We ran r2SCAN-D4/SMD//B3LYP-D4 on Ge-Ge bond breaking by HF in aqueous germanium etching (cluster model GeHF₂-GeH₃) (extra explicit waters: 3, etchant: 1 M, mechanism: associative) (remark: this method missed its lab check) and found that its Gibbs energy of the reactant complex relative to the separated reactants (25 °C) is 26.9 kJ/mol, its Gibbs energy of the first intermediate relative to the separated reactants (adduct, 25 °C) is 18.7 kJ/mol, its Gibbs energy of the second intermediate relative to the separated reactants (with the bond broken and a new group on the center, 25 °C) is 149.3 kJ/mol and its Gibbs energy of the product complex relative to the separated reactants (25 °C) is 12.2 kJ/mol.
When Ge–Si bond oxidation by peracetic acid in water (GeH(SiH₃)(OH)–SiH₃ cluster model of SiGe) (stepwise oxidation mechanism, 3 additional explicit waters, etchant concentration 1 mol/L) is calculated with ωB97M-V/C-PCM//B3LYP-D4 (remark: this method missed its lab check), the Gibbs energy of the reactant complex relative to the separated reactants (25 °C) is 22.3 kJ/mol, the Gibbs energy of the first transition state relative to the separated reactants (Si-O forms, 25 °C) is 90.3 kJ/mol, the Gibbs energy of the intermediate relative to the separated reactants (with the bond whole, 25 °C) is 59.0 kJ/mol, the Gibbs energy of the second transition state relative to the separated reactants (Ge-O forms, Ge-Si breaks, O-O breaks and 2 H transfers, 25 °C) is 75.0 kJ/mol and the Gibbs energy of the product complex relative to the separated reactants (25 °C) is -427.2 kJ/mol.
We ran ωB97M-V/SMD//B3LYP-D4 on the aqueous cleavage of the Ge-Ge bond of GeH2(GeH3)-GeH3 (a cluster model of germanium) by HF with H3O⁺ (direct reaction with 1 M pre-associated etchant without forming an adduct, 3 extra explicit solvent waters) (remark: this method missed its lab check) and found that its Gibbs energy of the reactant complex relative to the separated reactants (25 °C) is 28.8 kJ/mol, its Gibbs energy of the transition state relative to the separated reactants (Ge-F forms, Ge-Ge breaks and 3 H transfers, 25 °C) is 175.6 kJ/mol and its Gibbs energy of the product complex relative to the separated reactants (25 °C) is 16.6 kJ/mol.
We ran ωB97M-V/C-PCM//B3LYP-D4 on Al–O bond cleavage in Al(OH)₂(H₂O)-OAl(OH)₂(H₂O) (a cluster model of Al₂O₃) by HBr in aqueous solution (direct reaction with 1 M pre-associated etchant without forming an adduct, 3 extra explicit solvent waters) (remark: this method missed its lab check; includes the metal's uptake of water; the metal may hold too few waters; forms with a further bridge, which can be much lower, were left out) and found that its Gibbs energy of the reactant complex relative to the separated reactants (25 °C) is -43.0 kJ/mol, its Gibbs energy of the transition state relative to the separated reactants (Al-Br forms and Al-O breaks, 25 °C) is 8.2 kJ/mol and its Gibbs energy of the product complex relative to the separated reactants (25 °C) is -4.7 kJ/mol.
We ran ωB97M-V/C-PCM//B3LYP-D4 on the reaction Si(SiH₃)₂(OH)-SiH₃ + H₃PO₄ (Si-Si cleavage, aqueous, Si cluster model) (1 M etchant, +3 explicit H2O, direct reaction, no adduct formed) (remark: this method missed its lab check) and found that its Gibbs energy of the reactant complex relative to the separated reactants (25 °C) is 16.1 kJ/mol, its Gibbs energy of the transition state relative to the separated reactants (Si-O forms, Si-Si breaks and H transfer, 25 °C) is 127.6 kJ/mol and its Gibbs energy of the product complex relative to the separated reactants (25 °C) is -73.4 kJ/mol.
When the aqueous Si(OH)₃-CH₂SiH₃ + F⁻ reaction (Si-C cleavage, SiC or SiCO cluster model) (no further explicit waters, etchant at 1 mol/L, associative path) is calculated with r2SCAN-D4/SMD//B3LYP-D4 (remark: this method missed its lab check; with so few waters the separated reactants lie too high, so the etchant seems too reactive), the Gibbs energy of the reactant complex relative to the separated reactants (25 °C) is -44.8 kJ/mol, the Gibbs energy of the first transition state relative to the separated reactants (Si-F forms, 25 °C) is -17.2 kJ/mol, the Gibbs energy of the intermediate relative to the separated reactants (adduct, 25 °C) is -38.6 kJ/mol, the Gibbs energy of the second transition state relative to the separated reactants (Si-C breaks and H transfer, 25 °C) is 37.4 kJ/mol and the Gibbs energy of the product complex relative to the separated reactants (25 °C) is -117.7 kJ/mol.
When the Si–N scission reaction between F⁻ and a water-solvated silicon nitride cluster (Si(NHSiH₃)(OH)₂-NHSiH₃) (extra explicit waters: 3, etchant: 1 M, mechanism: associative) is calculated with r2SCAN-D4/SMD//B3LYP-D4 (remark: this method missed its lab check), the Gibbs energy of the reactant complex relative to the separated reactants (25 °C) is 11.6 kJ/mol, the Gibbs energy of the first transition state relative to the separated reactants (Si-F forms, 25 °C) is 42.1 kJ/mol, the Gibbs energy of the first intermediate relative to the separated reactants (adduct, 25 °C) is 25.3 kJ/mol, the Gibbs energy of the second intermediate relative to the separated reactants (adduct, 25 °C) is 46.9 kJ/mol, the Gibbs energy of the third transition state relative to the separated reactants (Si-N breaks and H transfer, 25 °C) is 50.5 kJ/mol and the Gibbs energy of the product complex relative to the separated reactants (25 °C) is -6.1 kJ/mol.
When the breaking of the Si–H bond in SiH₃-H by aqueous HF₂⁻ (extra explicit waters: 3, etchant: 1 M, mechanism: associative) is calculated with r2SCAN-D4/SMD//B3LYP-D4 (remark: this method missed its lab check), the Gibbs energy of the reactant complex relative to the separated reactants (25 °C) is 24.0 kJ/mol, the Gibbs energy of the first transition state relative to the separated reactants (Si-F forms and 2 H transfers, 25 °C) is 68.5 kJ/mol, the Gibbs energy of the intermediate relative to the separated reactants (adduct, 25 °C) is 61.1 kJ/mol, the Gibbs energy of the second transition state relative to the separated reactants (Si-H breaks and H transfer, 25 °C) is 56.7 kJ/mol and the Gibbs energy of the product complex relative to the separated reactants (25 °C) is -62.2 kJ/mol.
When the aqueous cleavage of the B-O bond of B(OH)2-OPO(OH)2 (a cluster model of borophosphosilicate glass) by water (helped by H3PO4) (extra explicit waters: 3, etchant: 1 M, mechanism: associative) is calculated with ωB97M-V/C-PCM//B3LYP-D4 (remark: this method missed its lab check), the Gibbs energy of the reactant complex relative to the separated reactants (25 °C) is 3.4 kJ/mol, the Gibbs energy of the first transition state relative to the separated reactants (B-O forms, 25 °C) is 18.0 kJ/mol, the Gibbs energy of the first intermediate relative to the separated reactants (adduct, 25 °C) is -12.3 kJ/mol, the Gibbs energy of the second intermediate relative to the separated reactants (adduct, 25 °C) is 1.2 kJ/mol, the Gibbs energy of the third transition state relative to the separated reactants (B-O breaks, 25 °C) is 29.9 kJ/mol and the Gibbs energy of the product complex relative to the separated reactants (25 °C) is -26.8 kJ/mol.
When cleavage by HF₂⁻ in water of the Si–N bond of a corner Si(NH₂)-NH unit in the silicon nitride cage cluster Si₄(NH)₆ with its remaining corners capped by H (extra explicit waters: 3, etchant: 1 M, mechanism: associative) is calculated with LC-ωPBE-D3(BJ)/SMD//B3LYP-D4 (remark: this method missed its lab check), the Gibbs energy of the reactant complex relative to the separated reactants (25 °C) is 14.8 kJ/mol, the Gibbs energy of the first transition state relative to the separated reactants (Si-F forms, 25 °C) is 37.3 kJ/mol, the Gibbs energy of the first intermediate relative to the separated reactants (adduct, 25 °C) is -11.5 kJ/mol, the Gibbs energy of the second intermediate relative to the separated reactants (adduct, 25 °C) is -10.8 kJ/mol and the Gibbs energy of the product complex relative to the separated reactants (25 °C) is -79.6 kJ/mol.
When the aqueous cleavage of the Ge-Ge bond of Ge(GeH3)(OH)2-GeH3 (a cluster model of germanium) by HF with HCl (reactants plus 3 explicit H2O, preformed etchant complex conc. 1 M, associative mechanism) is calculated with ωB97M-V/SMD//B3LYP-D4 (remark: this method missed its lab check), the Gibbs energy of the reactant complex relative to the separated reactants (25 °C) is 5.8 kJ/mol, the Gibbs energy of the first transition state relative to the separated reactants (Ge-F forms and 3 H transfers, 25 °C) is 17.0 kJ/mol, the Gibbs energy of the first intermediate relative to the separated reactants (adduct, 25 °C) is -3.1 kJ/mol, the Gibbs energy of the second transition state relative to the separated reactants (Ge-Ge breaks and 2 H transfers, 25 °C) is 136.3 kJ/mol, the Gibbs energy of the second intermediate relative to the separated reactants (with the bond broken and a new group on the center, 25 °C) is 122.6 kJ/mol and the Gibbs energy of the third transition state relative to the separated reactants (2 H transfers, 25 °C) is 128.4 kJ/mol.
We ran r2SCAN-D4/SMD//B3LYP-D4 on Si–O bond cleavage in Si(OH)₃-OSiH₃ (a cluster model of SiO₂) by HF in aqueous solution (extra explicit waters: 2, etchant: 1 M, mechanism: associative) (remark: this method missed its lab check) and found that its Gibbs energy of the reactant complex relative to the separated reactants (25 °C) is 14.1 kJ/mol, its Gibbs energy of the first transition state relative to the separated reactants (Si-F forms and 2 H transfers, 25 °C) is 52.0 kJ/mol, its Gibbs energy of the first intermediate relative to the separated reactants (adduct, 25 °C) is 40.3 kJ/mol, its Gibbs energy of the second intermediate relative to the separated reactants (adduct, 25 °C) is 35.3 kJ/mol and its Gibbs energy of the product complex relative to the separated reactants (25 °C) is 7.5 kJ/mol.